## Be₂Zn₄SSe₅ (P3m1, No. 156)
HSE results
cell length a: 3.869 Å
lattice constant c: 19.03 Å

## CoAlGe (P4/nmm, No. 129)
r²SCAN results
cell length a: 3.986 Å
lattice constant c: 5.497 Å
D_calc: 6.029 g cm⁻³
average nearest-neighbor distance ⟨dNN⟩: 2.406 Å
Al–neighbour distance averaged over the 4 closest atoms: 2.471 Å